* Mo₂V₂S₃Te₅ (No. 156): r2SCAN meta-GGA density of states N(E) averaged over approximately EF ± 0.4 eV 0.226 states/eV per atom, spin polarization P close to the Fermi level 3.44 %, largest on-site spin moment 1.128 μB
* tetragonal triuranium silicide, (100)-plane biaxial strain: +0.8%: HSE06 hybrid DFT strain energy Es 2.596 meV per atom, half-trace of the in-plane stress tensor (compression negative) 2.736 GPa